With r²SCAN+rVV10, we obtain for AgYSe2 (space group R-3m) a valence-band separation Ev1 − Ev2 of 0.00 eV.
Calculations on DyPm2Li3S6 (space group C2/m) with r2SCAN meta-GGA yield a valence-band separation Ev1 − Ev2 of 0.12 eV.
Calculations on SrP7 (space group P21/c) with r2SCAN meta-GGA yield a valence-band separation Ev1 − Ev2 of 0.00 eV.
Calculations on Rb2La2CeS6 (space group C2/m) with r²SCAN+rVV10 yield a valence-band separation Ev1 − Ev2 of 0.10 eV.
Calculations on NbCu2TlS4 (space group Ama2) with r2SCAN meta-GGA yield a valence-band separation Ev1 − Ev2 of 0.02 eV.
With r2SCAN meta-GGA, we obtain for NbNaCsOF5 (space group Pbcn) a valence-band separation Ev1 − Ev2 of 0.00 eV.
With r2SCAN meta-GGA, we obtain for K4Mo3O7(O2)4·2H2O (space group P-1) a valence-band separation Ev1 − Ev2 of 0.02 eV.
With r2SCAN meta-GGA, we obtain for LaSb3O9 (space group Cmcm) a valence-band separation Ev1 − Ev2 of 0.00 eV.
With r²SCAN+rVV10, we obtain for C12H32N2O9 (space group C2) a valence-band separation Ev1 − Ev2 of 0.05 eV.
With r2SCAN meta-GGA, we obtain for AlPO4·2H2O (space group P21/c) a valence-band separation Ev1 − Ev2 of 0.00 eV.
With r²SCAN+rVV10, we obtain for WNaCsS4 (space group P21/m) a valence-band separation Ev1 − Ev2 of 0.02 eV.
Calculations on ordered Ga1.75Al0.25O3 (space group P-1) with r2SCAN meta-GGA yield a valence-band separation Ev1 − Ev2 of 0.02 eV.